Cu2HgSiTe2Se2 (space group C2); hybrid DFT (HSE06); net magnetization: 0.0 Bohr magnetons per atom